Simulation summary

r2SCAN predicts that LaPd2Al5 [Immm] has a cell volume per atom of 18.6 Å^3/atom.